formula, case, method, remark, energy relative to 0.625 perovskite BaTiO3 + 0.375 perovskite CaTiO3 [meV per formula unit]
perovskite (BaTiO3)_8 containing 3 substitutional Ca at Ba positions, "one quasi-random cell, stress-free", LDA, not checked against measurements; the perovskite cell's tilts and polarity may come from its cation order, 156.3